Calculated properties

Task: estimate the r2SCAN meta-GGA result for tetragonal calcium iridium platinum silicide (CaIrPtSi2) (space group I-4m2, no. 119).
Answer: interband ε2 (0.5 eV) 21, interband ε2 (0.75 eV) 27, interband ε2 (1 eV) 29, interband ε2 (1.25 eV) 26, interband ε2 (1.5 eV) 21 and interband ε2 (2 eV) 17

Q: What does r2SCAN meta-GGA give for tetragonal Y-Sc-In-Al compound YScInAl (space group P4mm, no. 99)?
A: The interband ε2 (3 eV) is 14 and the interband ε2 (5 eV) is 6.5.

Task: estimate the r2SCAN meta-GGA result for orthorhombic Y-Ni compound YNi (space group Cmcm, no. 63).
Answer: interband ε2 (3 eV) 11 and interband ε2 (5 eV) 5.0

Q: What does r2SCAN meta-GGA give for tetragonal yttrium iridium phosphide (YIrP) (space group I41md, no. 109)?
A: The interband ε2 (0.5 eV) is 46, the interband ε2 (0.75 eV) is 19, the interband ε2 (1 eV) is 24, the interband ε2 (1.25 eV) is 20, the interband ε2 (1.5 eV) is 19 and the interband ε2 (2 eV) is 14.

Q: What does r2SCAN meta-GGA give for orthorhombic Y-Ni-Au compound Y2NiAu (space group Amm2, no. 38)?
A: The interband ε2 (3 eV) is 8.0 and the interband ε2 (5 eV) is 5.0.

Q: What does r2SCAN meta-GGA give for tetragonal calcium palladium gallium germanide (Ca2Pd3Ga4Ge) (space group P-4m2, no. 115)?
A: The interband ε2 (0.5 eV) is 86, the interband ε2 (0.75 eV) is 59, the interband ε2 (1 eV) is 45, the interband ε2 (1.25 eV) is 23, the interband ε2 (1.5 eV) is 17 and the interband ε2 (2 eV) is 14.

Task: estimate the r2SCAN+rVV10 result for cubic silver palladium telluride (AgPd2Te4) (space group Fd-3m, no. 227).
Answer: interband ε2 (0.5 eV) 57, interband ε2 (0.75 eV) 38, interband ε2 (1 eV) 27, interband ε2 (1.25 eV) 23, interband ε2 (1.5 eV) 25 and interband ε2 (2 eV) 14

Task: estimate the r2SCAN meta-GGA result for orthorhombic Ca-Rh-Ga compound Ca2Rh5Ga4 (space group Fmmm, no. 69).
Answer: interband ε2 (3 eV) 8.8 and interband ε2 (5 eV) 4.9

Q: What does r2SCAN meta-GGA give for La2CuZn3Al4 (space group P-4m2)?
A: The interband ε2 (3 eV) is 15 and the interband ε2 (5 eV) is 8.4.

Q: What does r2SCAN meta-GGA give for La2Rh3CuSn4 (space group P-4m2)?
A: The interband ε2 (3 eV) is 8.0 and the interband ε2 (5 eV) is 7.6.

Q: What does r2SCAN meta-GGA give for LiNb2B6 (space group P6/mmm)?
A: The interband ε2 (3 eV) is 15 and the interband ε2 (5 eV) is 9.5.

Task: estimate the r2SCAN meta-GGA result for tetragonal calcium lanthanum indium oxide (Ca2LaInO) (space group P4/mmm, no. 123).
Answer: interband ε2 (0.5 eV) 22, interband ε2 (0.75 eV) 17, interband ε2 (1 eV) 15, interband ε2 (1.25 eV) 14, interband ε2 (1.5 eV) 17 and interband ε2 (2 eV) 15

Task: estimate the r2SCAN meta-GGA result for tetragonal lutetium ruthenium boride (LuRu4B4) (space group I41/acd, no. 142).
Answer: interband ε2 (3 eV) 18 and interband ε2 (5 eV) 8.7

Task: estimate the r2SCAN meta-GGA result for orthorhombic Y-Ru-Au compound Y8Ru3Au2 (space group Cmmm, no. 65).
Answer: interband ε2 (3 eV) 8.1 and interband ε2 (5 eV) 7.7

Task: estimate the r2SCAN meta-GGA result for orthorhombic Hf-Zr-Rh-Cu compound HfZrRhCu (space group Amm2, no. 38).
Answer: interband ε2 (0.5 eV) 93, interband ε2 (0.75 eV) 60, interband ε2 (1 eV) 41, interband ε2 (1.25 eV) 37, interband ε2 (1.5 eV) 28 and interband ε2 (2 eV) 17

Task: estimate the r2SCAN meta-GGA result for monoclinic Mg-Pd-Ag compound Mg8PdAg2 (space group C2/m, no. 12).
Answer: interband ε2 (3 eV) 5.8 and interband ε2 (5 eV) 1.7

Q: What does r2SCAN meta-GGA give for Sc6Si2AsSe3 (space group C2/m)?
A: The interband ε2 (3 eV) is 10 and the interband ε2 (5 eV) is 8.2.

Task: estimate the r2SCAN meta-GGA result for tetragonal La-Cu-In-Al compound La2Cu3InAl4 (space group P-4m2, no. 115).
Answer: interband ε2 (3 eV) 12 and interband ε2 (5 eV) 9.5

Q: What does r2SCAN meta-GGA give for orthorhombic Y-Cu-Sn compound Y2CuSn6 (space group Cmmm, no. 65)?
A: The interband ε2 (3 eV) is 15 and the interband ε2 (5 eV) is 6.8.

Q: What does r2SCAN meta-GGA give for YHf4Zn5 (space group P4/mmm)?
A: The interband ε2 (0.5 eV) is 43, the interband ε2 (0.75 eV) is 27, the interband ε2 (1 eV) is 28, the interband ε2 (1.25 eV) is 28, the interband ε2 (1.5 eV) is 26 and the interband ε2 (2 eV) is 26.

Q: What does r2SCAN meta-GGA give for tetragonal Ti-Pd-Zn compound TiPd9Zn2 (space group P4/mmm, no. 123)?
A: The interband ε2 (3 eV) is 15 and the interband ε2 (5 eV) is 5.4.

Q: What does r2SCAN+rVV10 give for tetragonal La5P4O (space group I4, no. 79)?
A: The interband ε2 (3 eV) is 5.9 and the interband ε2 (5 eV) is 6.9.

Q: What does r2SCAN meta-GGA give for tetragonal In-Ga-Sn compound In2GaSn (space group P4/mmm, no. 123)?
A: The interband ε2 (3 eV) is 6.0 and the interband ε2 (5 eV) is 1.3.

Task: estimate the r2SCAN+rVV10 result for Ta3NbSe2 (space group P4mm).
Answer: interband ε2 (3 eV) 12 and interband ε2 (5 eV) 10